Computed values

HSE gives the Co_Ni defect in Ag3Cu2NiSn2 in P-4m2 (1 in 4) an electronic density of states near the Fermi level (within about 0.4 eV) of 0.283 states/eV per atom.
r²SCAN gives K substituting for Na in NaC2O2 in P21/c (1 in 8) a cell length a of 3.539 Å, a lattice parameter b of 6.835 Å, a length of lattice vector c of 10.38 Å, a mean dopant-site bond length (CN = 5) of 2.637 Å and a change in average atomic volume of 3.684 %.
r²SCAN predicts that the (001) face of Ta3Nb8 in C2/m (6.2 Å film) has a surface energy σ of 2.70 J/m^2.
GGA-PBEsol gives substitutional vanadium on the Sn site in thoreaulite (Ta2SnO6) (1 in 4) a total spin magnetic moment of the cell of 3 μB and a maximum atom-resolved spin moment of 1.902 μB.
GGA-PBEsol predicts that the Bi_W defect (11-fold site) in WAl4 in P1 (1 in 6) has an energy of substitution of 3.21 eV.
r²SCAN gives the P_Se defect (next to 2 Cu and 2 Rh) in Cu2RhSe4 in P2/m (1 in 16) an energy of substitution of 0.60 eV.
MS-PBEl predicts that the (101) surface of Ti4Fe in I4/m (11.0 Å film) has a workfunction of 3.15 eV.
LDA gives the Zn_Al defect in MnAl2Si in P6_3/mmc (1 in 16) an electronic density of states near the Fermi level (within about 0.4 eV) of 0.491 states/eV per atom.
LDA predicts that RbMgBi in P4/nmm (remark: doubtful: the gap is so narrow that the bands may be inverted) has an orientationally averaged effective hole mass (harmonic average) of 0.391 mₑ.
r²SCAN gives Tl2TeCl4Br2 in I4/m an orientationally averaged effective hole mass (harmonic average) of 1.831 mₑ.
SOGGA11 predicts that the Ge_Nb defect in niobium pentoxide in P-1 (1 in 8) has a total spin magnetic moment of the cell of 1 μB and a maximum atom-resolved spin moment of 0.680 μB.
r²SCAN gives the Ag_Mg defect in ScGaMgO4 in R3m (1 in 4) a total spin magnetic moment of the cell of 0.999 μB and a maximum atom-resolved spin moment of 0.430 μB.